r2SCAN+rVV10 run on iron ditelluride (FeTe₂) (space group Pnma, no. 62), (301) surface plane, non-spin-polarized finished: work function φ = 5.1 eV
DFT (r2SCAN) run on FeIn₂Si (space group Cmcm, no. 63) finished: E_f = 0.2 eV atom⁻¹
DFT (r2SCAN) run on (100)-oriented LaTh₃Cr₈Si₈ surface (space group P4/mmm, no. 123) finished: γ_surf = 1.9 J/m²
DFT (r2SCAN) run on YAuF₆ (space group C2/m, no. 12) finished: E_f = -2.8 eV atom⁻¹
hybrid DFT (HSE06) run on RbLiGa₂Te₄ (space group P3₁, no. 144) finished: calculated minimum direct energy gap = 2.21 eV, calculated SOC-corrected band gap = 1.93 eV, calculated density = 4.56 g/cm^3, energy relative to the most stable decomposition products = 45 meV atom⁻¹
DFT (r2SCAN) run on calcium zirconium selenide (CaZrSe₃) (space group Cmcm, no. 63) finished: calculated minimum direct energy gap = 0.78 eV
DFT (r2SCAN) run on La₂CuSiN₄ (space group C2/m, no. 12) finished: net spin moment = 0.0 μB/atom
r2SCANh run on Ti₂P₄TeSe₁₁ (space group P1, no. 1) finished: V/N = 30 Å³ per atom